First-principles data

Compound	Symmetry	System	Functional	Remark	Result
ordered CoSi0.5Ge0.5	Cm, #8	-	r²SCAN	-	formation energy -0.21 eV per atom
FePtPdNi5	Amm2, #38	platinum-site zinc (Zn(Pt)), 1-in-4 replacement	GGA-PBEsol	-	lattice constant a 3.569 Å; lattice constant b 7.178 Å; lattice constant c 7.272 Å; mean distance from the doped site to its 12 nearest neighbours 2.545 Å; change in volume per atom -0.905 %
CoCu2Al2	I4mm	-	r2SCAN+rVV10	-	density of states within about 0.2 eV of the Fermi level 0.404 states/eV per atom; spin polarisation near the Fermi level -21.31 %; largest spin moment on one atom 0.958 μB
BeZn4S3Te2	R3m, #160	(11-20)-oriented surface, 7.9 Å thick film	GGA-PBEsol	-	surface energy 0.18 J/m²
ZrCoSi3	Cmmm, #65	(100)-oriented surface, 7.6 Å thick film	LDA	-	work function 4.73 eV
CaNi2Ga2	I4/mmm, #139	-	MACE-MPA-0 (machine-learned potential)	-	volume 17.1 Å³ per atom
Sc2Al3Ge2	C2/m, #12	(100)-oriented surface, 4.8 Å thick film	r2SCAN+SOC	doubtful: it includes the strain energy of another functional's geometry	surface energy 1.25 J/m²
Pt3NiCuAl7	Amm2	neutral Al vacancy (site 3 of 5), 24-atom cell	optB88-vdW	-	density of states within about 0.4 eV of the Fermi level 0.518 states/eV per atom